wurtzite AlN with 41.7% Sc on the cation sublattice, the Sc atoms occupying only every other basal plane, relaxed lattice, Al28Sc20N48 simulation cell; HSE06; longitudinal sound speed along c at open circuit 8.68 km/s
an isolated pair of neutral I and Pt atoms, lowest electronic state found, classical scattering by the repulsive part of the potential, by centre-of-mass energy; scalar-relativistic MP2 (remark: not checked against measurements); momentum-transfer cross section (at 100 eV) 5.73 Å²; momentum-transfer cross section (at 300 eV) 3.86 Å²; momentum-transfer cross section (at 1000 eV) 2.25 Å²